Calculated properties

r²SCAN+rVV10 gives a single Sb adatom on Os(0001) a distance to the closest Os atom at the energetically most favorable site of 2.68 angstrom, an adatom height at the lowest-energy site, relative to the outermost atom of the clean surface of 2.14 angstrom, a Bader charge at the most stable site of 0.31 e, a magnitude of the Hirshfeld atomic spin population N↑ − N↓ of the adatom at the minimum-energy site of 0.00 Bohr magnetons and an E(hcp) − E(fcc) of -0.078 eV.